Simulation summary

Task: estimate the PBEsol on HSE06 geometries result for the C–Mg complex (C_O–Mg_Zr) in monoclinic ZrO2 (charge +1, spin 1/2, on the O site with 3 Zr at a mean 2.09 Å, about C1 symmetry, nucleus: Zr with 7 O at 2.10 to 2.20 Å, 3.36 Å from the atom with the most spin) (remark: this charge is never the stable one; the isotropic part is numerically unsure by about 3 MHz; the isotropic part lacks core polarization).
Answer: isotropic ⁹¹Zr hyperfine coupling a -9.88 MHz